First-principles data

With r2SCAN, we obtain for a neutral Sc vacancy in Sc2RuHg (No. 225) (at the Sc-rich extreme) an E_f of 2.21 eV.
Calculations on a neutral Se vacancy in Bi2SnSe4 (No. 166) (at the Se-rich extreme) with r2SCAN yield an E_f of 1.81 eV.
Calculations on a neutral Se vacancy in Sc2InSe (No. 194) (at the Se-rich extreme) with r2SCAN+rVV10 yield an E_f of 4.75 eV.
Calculations on a neutral Se vacancy in Mg2GeSe4 (No. 121) (at the Se-rich extreme) with r2SCAN+rVV10 yield an E_f of 2.32 eV.
With r2SCAN, we obtain for a neutral O vacancy in Mg2NiNb2O8 (No. 15) (at the O-rich extreme) an E_f of 5.69 eV.
With r2SCAN+rVV10, we obtain for a neutral W vacancy in ScWN2 (P-1) (W-rich) an E_f of 0.46 eV.
With r2SCAN, we obtain for a neutral N vacancy in UZr3N4 (No. 13) (at the N-rich extreme) an E_f of 3.79 eV.
With r2SCAN+rVV10, we obtain for a neutral Te vacancy in Y4OsTe (No. 62) (at the Te-rich extreme) an E_f of 4.41 eV.
With PBEsol, we obtain for a neutral Ti vacancy in Ti5Si3 (No. 140) (at the Ti-rich extreme) an E_f of 2.61 eV.
With r2SCAN, we obtain for a neutral O vacancy in PbAu3O6 (No. 12) (at the O-rich extreme) an E_f of 1.55 eV.
With r2SCAN, we obtain for a neutral Ga vacancy in LaPdGa (No. 62) (at the Ga-rich extreme) an E_f of 1.72 eV.
Calculations on a neutral N vacancy in ScZr2N (No. 194) (at the N-rich extreme) with PBEsol yield an E_f of 4.01 eV.
Calculations on a neutral O vacancy in Zn2HfO4 (C2/m) (O-rich) with r2SCAN yield an E_f of 4.65 eV.
With r2SCAN, we obtain for a neutral In vacancy in CdInAsS (No. 160) (at the In-rich extreme) an E_f of 4.12 eV.
Calculations on a neutral Ag vacancy in Ag4SnTe5 (No. 82) (at the Ag-rich extreme) with r2SCAN+rVV10 yield an E_f of 0.77 eV.
With r2SCAN, we obtain for a neutral C vacancy in Zr4NbC5 (I4/mmm) (C-rich) an E_f of 0.05 eV.